First-principles data

ZrSiO4 (I41/amd), interstitial Pt, in the growth that favours it most, with chemical potentials relative to the elements of 0 eV for Pt by r2SCAN with HSE06 band edges (remark: a lower state may be missing; not checked against measurements) → E_form at the VBM (q = -4) 28.71 eV, defect formation energy at mid-gap 6.26 eV
Pb2ZrTiO6 (R3m, No. 160), point defect Ag(Ti), in the growth that favours it most, with chemical potentials relative to the elements of 0 eV for Ag and -8.05 eV for Ti by r2SCAN with HSE06 band edges (remark: not checked against measurements) → E_form at the VBM (q = 0) 3.52 eV, E_form at the VBM (q = -1) 4.27 eV, E_form at the VBM (q = -2) 5.68 eV, E_form at the VBM (q = -3) 7.29 eV
wurtzite InN (P63mc, No. 186), point defect Rh(In), with chemical potentials relative to the elements of -1.58 eV for Rh and 0 eV for In by r2SCAN with HSE06 band edges + a hydrogenic model with r2SCAN's band mass (remark: an unsure finite-size correction; not checked against measurements) → E_form at the VBM (q = +1) 3.21 eV, E_form at the VBM (q = 0) 3.88 eV
rhombohedral LaAlO3, point defect W(Al), in the growth that favours it most, with chemical potentials relative to the elements of 0 eV for W and -3.34 eV for Al by r2SCAN with HSE06 band edges (remark: not checked against measurements) → E_form at the VBM (q = +3) -7.95 eV, E_form at the VBM (q = +2) -4.94 eV, E_form at the VBM (q = +1) -1.46 eV, E_form at the VBM (q = 0) 2.51 eV, E_form at the VBM (q = -1) 7.75 eV, defect formation energy at mid-gap 0.03 eV
antimonselite (Sb2Se3), point defect F(i), in the growth that favours it most, with chemical potentials relative to the elements of -3.12 eV for F by r2SCAN+rVV10 with HSE06 band edges (remark: a lower state may be missing; not checked against measurements) → E_form at the VBM (q = +1) 0.55 eV, E_form at the VBM (q = -1) 1.14 eV, defect formation energy at mid-gap 0.43 eV
alpha-GeSe (Pnma, No. 62), point defect Ta(Ge), with the pure elements as reservoirs by DFT-HSE06 (remark: a hybrid suits this metal reservoir poorly; not checked against measurements) → E_form at the VBM (q = +3) -0.39 eV, E_form at the VBM (q = +2) -0.10 eV
Aurivillius-phase SrBi2Ta2O9 (Cmc21, No. 36), point defect B(Sr), in the growth that favours it most, with chemical potentials relative to the elements of -3.26 eV for B and -5.01 eV for Sr by r2SCAN with HSE06 band edges + a hydrogenic model with r2SCAN's band mass (remark: not checked against measurements) → E_form at the VBM (q = 0) 2.93 eV
rutile MgF2 (P42/mnm), Cd on Mg's site, in the growth that favours it most, with chemical potentials relative to the elements of -5.32 eV for Cd and -9.34 eV for Mg by r2SCAN with HSE06 band edges (remark: not checked against measurements) → E_form at the VBM (q = 0) 0.55 eV, E_form at the VBM (q = -1) 9.34 eV, E_form at the VBM (q = -2) 18.10 eV
zinc blende CdTe (F-43m, No. 216), point defect F(Te), in the growth that favours it most, with chemical potentials relative to the elements of -3.8 eV for F and -1.03 eV for Te by r2SCAN+rVV10 with HSE06 band edges (remark: not checked against measurements) → E_form at the VBM (q = +1) 0.57 eV, E_form at the VBM (q = 0) 2.05 eV, E_form at the VBM (q = -1) 2.91 eV, defect formation energy at mid-gap 1.36 eV
GaAl3P4 (P-43m), Ge on P's site, an ordered alloy, in the growth that favours it most, with chemical potentials relative to the elements of 0 eV for Ge and -1.05 eV for P by r2SCAN with HSE06 band edges + a polaron self-interaction correction (remark: not checked against measurements) → E_form at the VBM (q = 0) 1.51 eV
CdI2-type HfS2, point defect I(S), in the growth that favours it most, with chemical potentials relative to the elements of -1.06 eV for I and -1.85 eV for S by r2SCAN+rVV10 with HSE06 band edges + a hydrogenic model with r2SCAN's band mass (remark: not converged with the cell's size; not checked against measurements) → E_form at the VBM (q = 0) 0.78 eV
Ga7AlAs8 (F-43m), Ni on Al's site, an ordered alloy, in the growth that favours it most, with chemical potentials relative to the elements of -0.36 eV for Ni and -1.02 eV for Al by r2SCAN with HSE06 band edges (remark: not checked against measurements) → E_form at the VBM (q = 0) 1.42 eV, E_form at the VBM (q = -1) 1.92 eV, E_form at the VBM (q = -2) 3.22 eV, defect formation energy at mid-gap 1.18 eV
tetragonal PbTiO3 (P4mm), Pt on Pb's site, in the growth that favours it most, with chemical potentials relative to the elements of 0 eV for Pt and -1.58 eV for Pb by r2SCAN with HSE06 band edges (remark: not checked against measurements) → E_form at the VBM (q = +2) 0.85 eV, E_form at the VBM (q = +1) 1.02 eV, E_form at the VBM (q = 0) 1.29 eV, defect formation energy at mid-gap 1.29 eV
alpha-quartz GeO2 (P3121, No. 152), point defect Ag(Ge), in the growth that favours it most, with chemical potentials relative to the elements of 0 eV for Ag and -3.08 eV for Ge by r2SCAN with HSE06 band edges (remark: not checked against measurements) → E_form at the VBM (q = +1) 3.77 eV, E_form at the VBM (q = 0) 5.56 eV, E_form at the VBM (q = -1) 8.04 eV, E_form at the VBM (q = -2) 12.32 eV, defect formation energy at mid-gap 5.30 eV
zircon-type HfSiO4, point defect Pt(i), with the pure elements as reservoirs by DFT-HSE06 (remark: a lower state may be missing; a hybrid suits this metal reservoir poorly; not checked against measurements) → E_form at the VBM (q = 0) 6.51 eV, E_form at the VBM (q = -2) 16.89 eV, E_form at the VBM (q = -4) 30.03 eV
ordered Mg0.5Zn0.5Se (P-4m2, No. 115), point defect Sb(Se), an ordered alloy, in the growth that favours it most, with chemical potentials relative to the elements of 0 eV for Sb and -1.54 eV for Se by r2SCAN+rVV10 with HSE06 band edges (remark: not checked against measurements) → E_form at the VBM (q = +2) 0.65 eV, E_form at the VBM (q = +1) 0.98 eV, E_form at the VBM (q = 0) 1.60 eV, E_form at the VBM (q = -1) 3.21 eV, defect formation energy at mid-gap 1.60 eV